Calculated properties

3/4-ML F-covered GaN(0001) (ML = one F per top Ga), etch step *GaF2 + HF(g) → *GaF2-F + H (on 1 N) (HF splitting its H-F bond), periodic surface cell, 1.05 nm² in area; r2SCAN+rVV10 (remark: the polar slab has an unscreened field); Ga-F distance at the transition state (a bond that the reaction forms): 1.89 Å; F-H distance at the transition state (a bond that the reaction breaks): 1.12 Å; lower bound on the transition state's imaginary frequency: 749 cm-1